Computed values

metathesis reaction NbH2F3 + BH3 → NbH3F2 + BH2F in the gas phase; ωB97X-D3(BJ); d(Nb–H) of the new bond in the first product 1.71 Å; Mayer bond order of the new Nb-H bond in the first product 0.95; q_Hirshfeld(Nb) in product 1 0.81 e; B-F bond length in the second product (bond formed by the reaction) 1.32 Å; Mayer bond order of the new B-F bond in the second product 1.21; B Hirshfeld charge (product 2) 0.26 e